First-principles data

With r2SCAN, we obtain for the (211) surface of Ho2Ge2O7 (space group Fd-3m) a work function of 5.13 eV.
With r2SCAN+rVV10, we obtain for As3 Ga7 O18 (space group P21/c) a net moment of 0.00 μB/atom.
With r2SCAN+U, we obtain for a neutral Si vacancy in Na2Ca6Mn8Si15H3O42(BO3) (space group P1) a change of the net moment by a vacancy of 0.00 μB.
Calculations on the (1 1 1) facet of Ga1 Pd2 Sn3 (space group I-42d) with r2SCAN yield a surface energy of 0.70 J/m2.
Calculations on In4 Mg1 Te4 (space group R-3m) with r2SCAN+rVV10 yield a mean surface energy of the equilibrium shape of 0.28 J/m², a share of the equilibrium shape on its main form of face of 50 %, a flatness of the equilibrium shape of 2.18, an elongation of the equilibrium shape of 1, a sphericity of the equilibrium shape of 0.82 and a formation energy of a 5 nm particle of -0.363 eV per atom.
Calculations on the (0 0 1) facet of Br4 Rb2 Zn1 (space group P21/m) with r2SCAN yield a surface energy of 0.13 J/m2.
With r2SCAN, we obtain for the (111) surface of LaP3N6 (space group Pa-3) a surface energy of 1.58 J/m2.
Calculations on O47 Sb32 Te1 (space group P1) with r2SCANh yield a calculated band gap with spin-orbit coupling of 2.92 eV, a density of 5.42 g/cm³ and an energy above competing phases of 29 meV/atom.